Calculated properties

r²SCAN shifted to the HSE06 gap predicts that Bi2 K2 O5 (P1) has a photon energy hν at the 1 per micron onset of direct absorption of 3.55 eV, a theoretical onset–gap separation (E$_{onset}$ − E$_{gap}$) of 0.31 eV, a photon energy hν at the 10 per micron onset of direct absorption of 3.57 eV, a 589 nm absorption coefficient due to k-conserving transitions of 0.00 per μm and a η$_{max}$ of an ideal 0.5 μm thick solar cell (direct transitions only) of 1.0 %.
r²SCAN+rVV10 shifted to the HSE06 gap gives ordered Rb$_{0.625}$K$_{0.375}$H (R$\bar{3}$m) a photon energy hν at the 1 per micron onset of direct absorption of 4.01 eV, a theoretical onset–gap separation (E$_{onset}$ − E$_{gap}$) of 0.03 eV, a photon energy hν at the 10 per micron onset of direct absorption of 4.25 eV, a 589 nm absorption coefficient due to k-conserving transitions of 0.00 per μm and a η$_{max}$ of an ideal 0.5 μm thick solar cell (direct transitions only) of 0.0 %.
r²SCAN shifted to the HSE06 gap gives ordered In$_{0.5}$Al$_{0.5}$F$_{3}$ (P$\bar{3}$1c) a photon energy hν at the 1 per micron onset of direct absorption of 7.87 eV, a theoretical onset–gap separation (E$_{onset}$ − E$_{gap}$) of 0.30 eV, a photon energy hν at the 10 per micron onset of direct absorption of 8.23 eV, a 589 nm absorption coefficient due to k-conserving transitions of 0.00 per μm and a η$_{max}$ of an ideal 0.5 μm thick solar cell (direct transitions only) of 0.0 %.
r²SCAN shifted to the HSE06 gap gives Bi1 Lu3 O14 Sn4 (R$\bar{3}$m) a photon energy hν at the 1 per micron onset of direct absorption of 5.27 eV, a theoretical onset–gap separation (E$_{onset}$ − E$_{gap}$) of 0.86 eV, a photon energy hν at the 10 per micron onset of direct absorption of 5.40 eV, a 589 nm absorption coefficient due to k-conserving transitions of 0.00 per μm and a η$_{max}$ of an ideal 0.5 μm thick solar cell (direct transitions only) of 0.0 %.
r²SCAN+rVV10 shifted to the HSE06 gap gives C$_{5}$H$_{6}$ClNO$_{5}$ (P$\bar{1}$) a photon energy hν at the 1 per micron onset of direct absorption of 4.14 eV, a theoretical onset–gap separation (E$_{onset}$ − E$_{gap}$) of 0.12 eV, a photon energy hν at the 10 per micron onset of direct absorption of 4.16 eV, a 589 nm absorption coefficient due to k-conserving transitions of 0.00 per μm and a η$_{max}$ of an ideal 0.5 μm thick solar cell (direct transitions only) of 0.0 %.
r²SCAN shifted to the HSE06 gap predicts that F1 La3 Mo4 O16 (P$\bar{1}$) has a photon energy hν at the 1 per micron onset of direct absorption of 5.17 eV, a theoretical onset–gap separation (E$_{onset}$ − E$_{gap}$) of 0.07 eV, a photon energy hν at the 10 per micron onset of direct absorption of 5.40 eV, a 589 nm absorption coefficient due to k-conserving transitions of 0.00 per μm and a η$_{max}$ of an ideal 0.5 μm thick solar cell (direct transitions only) of 0.0 %.
r²SCAN shifted to the HSE06 gap predicts that Cl3 Cs3 O8 S2 Sn2 (C2/m) has a photon energy hν at the 1 per micron onset of direct absorption of 4.37 eV, a theoretical onset–gap separation (E$_{onset}$ − E$_{gap}$) of 0.39 eV, a photon energy hν at the 10 per micron onset of direct absorption of 4.75 eV, a 589 nm absorption coefficient due to k-conserving transitions of 0.00 per μm and a η$_{max}$ of an ideal 0.5 μm thick solar cell (direct transitions only) of 0.0 %.
r²SCAN+rVV10 shifted to the HSE06 gap predicts that Rb4La3YS8 (R-3m) has a photon energy hν at the 1 per micron onset of direct absorption of 3.61 eV, a theoretical onset–gap separation (E$_{onset}$ − E$_{gap}$) of 0.25 eV, a photon energy hν at the 10 per micron onset of direct absorption of 3.83 eV, a 589 nm absorption coefficient due to k-conserving transitions of 0.00 per μm and a η$_{max}$ of an ideal 0.5 μm thick solar cell (direct transitions only) of 0.8 %.
r²SCAN shifted to the HSE06 gap predicts that Li6 O6 Te1 (R$\bar{3}$) has a photon energy hν at the 1 per micron onset of direct absorption of 5.57 eV, a theoretical onset–gap separation (E$_{onset}$ − E$_{gap}$) of 0.53 eV, a photon energy hν at the 10 per micron onset of direct absorption of 6.00 eV, a 589 nm absorption coefficient due to k-conserving transitions of 0.00 per μm and a η$_{max}$ of an ideal 0.5 μm thick solar cell (direct transitions only) of 0.0 %.
r²SCAN shifted to the HSE06 gap predicts that K1 Na1 O4 Os1 (I$\bar{4}$) has a photon energy hν at the 1 per micron onset of direct absorption of 2.78 eV, a theoretical onset–gap separation (E$_{onset}$ − E$_{gap}$) of 0.23 eV, a photon energy hν at the 10 per micron onset of direct absorption of 3.10 eV, a 589 nm absorption coefficient due to k-conserving transitions of 0.00 per μm and a η$_{max}$ of an ideal 0.5 μm thick solar cell (direct transitions only) of 5.7 %.
r²SCAN+rVV10 shifted to the HSE06 gap gives SnP2O6 (Pbca) a photon energy hν at the 1 per micron onset of direct absorption of 5.42 eV, a theoretical onset–gap separation (E$_{onset}$ − E$_{gap}$) of 0.56 eV, a photon energy hν at the 10 per micron onset of direct absorption of 5.62 eV, a 589 nm absorption coefficient due to k-conserving transitions of 0.00 per μm and a η$_{max}$ of an ideal 0.5 μm thick solar cell (direct transitions only) of 0.0 %.
r²SCAN shifted to the HSE06 gap predicts that FrBeF3 (Pnma) has a photon energy hν at the 1 per micron onset of direct absorption of 8.49 eV, a theoretical onset–gap separation (E$_{onset}$ − E$_{gap}$) of 0.26 eV, a photon energy hν at the 10 per micron onset of direct absorption of 9.41 eV, a 589 nm absorption coefficient due to k-conserving transitions of 0.00 per μm and a η$_{max}$ of an ideal 0.5 μm thick solar cell (direct transitions only) of 0.0 %.
r²SCAN+rVV10 shifted to the HSE06 gap gives Rb2S5 (P212121) a photon energy hν at the 1 per micron onset of direct absorption of 2.82 eV, a theoretical onset–gap separation (E$_{onset}$ − E$_{gap}$) of 0.09 eV, a photon energy hν at the 10 per micron onset of direct absorption of 3.13 eV, a 589 nm absorption coefficient due to k-conserving transitions of 0.00 per μm and a η$_{max}$ of an ideal 0.5 μm thick solar cell (direct transitions only) of 6.6 %.
r²SCAN shifted to the HSE06 gap predicts that Ca4 Cd1 O5 (C2/m) has a photon energy hν at the 1 per micron onset of direct absorption of 4.66 eV, a theoretical onset–gap separation (E$_{onset}$ − E$_{gap}$) of 0.16 eV, a photon energy hν at the 10 per micron onset of direct absorption of 5.33 eV, a 589 nm absorption coefficient due to k-conserving transitions of 0.00 per μm and a η$_{max}$ of an ideal 0.5 μm thick solar cell (direct transitions only) of 0.0 %.
r²SCAN+rVV10 shifted to the HSE06 gap predicts that Si2O3Cl2 (R-3) has a photon energy hν at the 1 per micron onset of direct absorption of 7.76 eV, a theoretical onset–gap separation (E$_{onset}$ − E$_{gap}$) of 0.43 eV, a photon energy hν at the 10 per micron onset of direct absorption of 9.12 eV, a 589 nm absorption coefficient due to k-conserving transitions of 0.00 per μm and a η$_{max}$ of an ideal 0.5 μm thick solar cell (direct transitions only) of 0.0 %.
r²SCAN shifted to the HSE06 gap gives B2 Cs2 O6 Th1 (R$\bar{3}$m) a photon energy hν at the 1 per micron onset of direct absorption of 6.59 eV, a theoretical onset–gap separation (E$_{onset}$ − E$_{gap}$) of 0.79 eV, a photon energy hν at the 10 per micron onset of direct absorption of 7.05 eV, a 589 nm absorption coefficient due to k-conserving transitions of 0.00 per μm and a η$_{max}$ of an ideal 0.5 μm thick solar cell (direct transitions only) of 0.0 %.
r²SCAN shifted to the HSE06 gap predicts that La3 O7 Ta1 (Cmmm) has a photon energy hν at the 1 per micron onset of direct absorption of 5.40 eV, a theoretical onset–gap separation (E$_{onset}$ − E$_{gap}$) of 0.29 eV, a photon energy hν at the 10 per micron onset of direct absorption of 5.64 eV, a 589 nm absorption coefficient due to k-conserving transitions of 0.00 per μm and a η$_{max}$ of an ideal 0.5 μm thick solar cell (direct transitions only) of 0.0 %.
r²SCAN+rVV10 shifted to the HSE06 gap gives C$_{12}$H$_{8}$Ag$_{2}$FeN$_{8}$ (C2/c) a photon energy hν at the 1 per micron onset of direct absorption of 3.16 eV, a theoretical onset–gap separation (E$_{onset}$ − E$_{gap}$) of 0.06 eV, a photon energy hν at the 10 per micron onset of direct absorption of 3.25 eV, a 589 nm absorption coefficient due to k-conserving transitions of 0.00 per μm and a η$_{max}$ of an ideal 0.5 μm thick solar cell (direct transitions only) of 3.0 %.
r²SCAN+rVV10 shifted to the HSE06 gap predicts that Ba1 S3 Sr2 (Immm) has a photon energy hν at the 1 per micron onset of direct absorption of 3.53 eV, a theoretical onset–gap separation (E$_{onset}$ − E$_{gap}$) of 0.25 eV, a photon energy hν at the 10 per micron onset of direct absorption of 3.94 eV, a 589 nm absorption coefficient due to k-conserving transitions of 0.00 per μm and a η$_{max}$ of an ideal 0.5 μm thick solar cell (direct transitions only) of 1.1 %.
r²SCAN+rVV10 shifted to the HSE06 gap gives BOF (Cm) a photon energy hν at the 1 per micron onset of direct absorption of 9.00 eV, a theoretical onset–gap separation (E$_{onset}$ − E$_{gap}$) of 0.00 eV, a photon energy hν at the 10 per micron onset of direct absorption of 9.00 eV, a 589 nm absorption coefficient due to k-conserving transitions of 0.00 per μm and a η$_{max}$ of an ideal 0.5 μm thick solar cell (direct transitions only) of 0.0 %.
r²SCAN shifted to the HSE06 gap predicts that N4 W1 Zn3 (I$\bar{4}$2m) has a photon energy hν at the 1 per micron onset of direct absorption of 3.66 eV, a theoretical onset–gap separation (E$_{onset}$ − E$_{gap}$) of 0.33 eV, a photon energy hν at the 10 per micron onset of direct absorption of 4.15 eV, a 589 nm absorption coefficient due to k-conserving transitions of 0.00 per μm and a η$_{max}$ of an ideal 0.5 μm thick solar cell (direct transitions only) of 0.6 %.
r²SCAN+rVV10 shifted to the HSE06 gap gives C$_{28}$H$_{28}$CuN$_{2}$O$_{8}$ (P$\bar{1}$) a photon energy hν at the 1 per micron onset of direct absorption of 4.30 eV, a theoretical onset–gap separation (E$_{onset}$ − E$_{gap}$) of 1.44 eV, a photon energy hν at the 10 per micron onset of direct absorption of 4.87 eV, a 589 nm absorption coefficient due to k-conserving transitions of 0.00 per μm and a η$_{max}$ of an ideal 0.5 μm thick solar cell (direct transitions only) of 0.8 %.
r²SCAN+rVV10 shifted to the HSE06 gap predicts that Br4 H1 Pu1 (P$\bar{1}$) has a photon energy hν at the 1 per micron onset of direct absorption of 3.21 eV, a theoretical onset–gap separation (E$_{onset}$ − E$_{gap}$) of 0.19 eV, a photon energy hν at the 10 per micron onset of direct absorption of 5.23 eV, a 589 nm absorption coefficient due to k-conserving transitions of 0.00 per μm and a η$_{max}$ of an ideal 0.5 μm thick solar cell (direct transitions only) of 2.6 %.
r²SCAN+U+rVV10 shifted to the HSE06 gap predicts that FeSeBr7 (Pc) has a photon energy hν at the 1 per micron onset of direct absorption of 2.76 eV, a theoretical onset–gap separation (E$_{onset}$ − E$_{gap}$) of 0.01 eV, a photon energy hν at the 10 per micron onset of direct absorption of 2.96 eV, a 589 nm absorption coefficient due to k-conserving transitions of 0.00 per μm and a η$_{max}$ of an ideal 0.5 μm thick solar cell (direct transitions only) of 7.7 %.
r²SCAN shifted to the HSE06 gap predicts that Ba1 O6 Pb1 Te1 (P312) has a photon energy hν at the 1 per micron onset of direct absorption of 4.06 eV, a theoretical onset–gap separation (E$_{onset}$ − E$_{gap}$) of 0.69 eV, a photon energy hν at the 10 per micron onset of direct absorption of 4.39 eV, a 589 nm absorption coefficient due to k-conserving transitions of 0.00 per μm and a η$_{max}$ of an ideal 0.5 μm thick solar cell (direct transitions only) of 0.3 %.
r²SCAN shifted to the HSE06 gap predicts that B12 Cl1 Fr3 H12 (R$\bar{3}$m) has a photon energy hν at the 1 per micron onset of direct absorption of 6.09 eV, a theoretical onset–gap separation (E$_{onset}$ − E$_{gap}$) of 0.09 eV, a photon energy hν at the 10 per micron onset of direct absorption of 7.26 eV, a 589 nm absorption coefficient due to k-conserving transitions of 0.00 per μm and a η$_{max}$ of an ideal 0.5 μm thick solar cell (direct transitions only) of 0.0 %.
r²SCAN+U shifted to the HSE06 gap gives Ba1 Ca1 F6 V1 (P$\bar{3}$1c) a photon energy hν at the 1 per micron onset of direct absorption of 5.23 eV, a theoretical onset–gap separation (E$_{onset}$ − E$_{gap}$) of 1.96 eV, a photon energy hν at the 10 per micron onset of direct absorption of 9.20 eV, a 589 nm absorption coefficient due to k-conserving transitions of 0.00 per μm and a η$_{max}$ of an ideal 0.5 μm thick solar cell (direct transitions only) of 0.0 %.
r²SCAN+rVV10 shifted to the HSE06 gap predicts that Cl4 F2 Ti1 Tl2 (C2/m) has a photon energy hν at the 1 per micron onset of direct absorption of 3.18 eV, a theoretical onset–gap separation (E$_{onset}$ − E$_{gap}$) of 0.21 eV, a photon energy hν at the 10 per micron onset of direct absorption of 3.22 eV, a 589 nm absorption coefficient due to k-conserving transitions of 0.00 per μm and a η$_{max}$ of an ideal 0.5 μm thick solar cell (direct transitions only) of 2.7 %.
r²SCAN+rVV10 shifted to the HSE06 gap predicts that Br6 Cs1 Ga1 Zr1 (P$\bar{3}$1c) has a photon energy hν at the 1 per micron onset of direct absorption of 2.89 eV, a theoretical onset–gap separation (E$_{onset}$ − E$_{gap}$) of 0.02 eV, a photon energy hν at the 10 per micron onset of direct absorption of 2.89 eV, a 589 nm absorption coefficient due to k-conserving transitions of 0.00 per μm and a η$_{max}$ of an ideal 0.5 μm thick solar cell (direct transitions only) of 3.8 %.
r²SCAN+rVV10 shifted to the HSE06 gap predicts that C$_{13}$H$_{12}$Cl$_{2}$FeN$_{3}$O$_{3}$ (P$\bar{1}$) has a photon energy hν at the 1 per micron onset of direct absorption of 3.89 eV, a theoretical onset–gap separation (E$_{onset}$ − E$_{gap}$) of 0.58 eV, a photon energy hν at the 10 per micron onset of direct absorption of 4.34 eV, a 589 nm absorption coefficient due to k-conserving transitions of 0.00 per μm and a η$_{max}$ of an ideal 0.5 μm thick solar cell (direct transitions only) of 0.5 %.
r²SCAN+U shifted to the HSE06 gap gives Co1 Nb2 O6 (P4$_{2}$/mnm) a photon energy hν at the 1 per micron onset of direct absorption of 3.19 eV, a theoretical onset–gap separation (E$_{onset}$ − E$_{gap}$) of 0.04 eV, a photon energy hν at the 10 per micron onset of direct absorption of 3.66 eV, a 589 nm absorption coefficient due to k-conserving transitions of 0.00 per μm and a η$_{max}$ of an ideal 0.5 μm thick solar cell (direct transitions only) of 2.8 %.
r²SCAN shifted to the HSE06 gap predicts that Na3 O6 Rh1 Sc2 (C2/m) has a photon energy hν at the 1 per micron onset of direct absorption of 4.14 eV, a theoretical onset–gap separation (E$_{onset}$ − E$_{gap}$) of 0.16 eV, a photon energy hν at the 10 per micron onset of direct absorption of 4.23 eV, a 589 nm absorption coefficient due to k-conserving transitions of 0.00 per μm and a η$_{max}$ of an ideal 0.5 μm thick solar cell (direct transitions only) of 0.0 %.